Within scalar-relativistic r2SCAN, the Ca + Re system (two neutral atoms in free space) (spin treatment: unrestricted, state: lowest found) is found to have an expectation value of S² at a separation of 2.2 Å of 3.98 and an expectation value of S² at a separation of 2.4 Å of 4.16.